First-principles data

r2SCAN+D3(BJ)-ATM+SOC gives GaAu2MgBa (I-4m2) a formation energy of -0.7 eV per atom.